With HSE06, we obtain for CdCa₂O₃ [No. 63] a calculated direct band gap of 3.59 eV and a calculated Eg (with SOC) of 3.06 eV. With HSE06, we obtain for Rb2Si10O21 [P-1] a calculated direct band gap of 6.38 eV.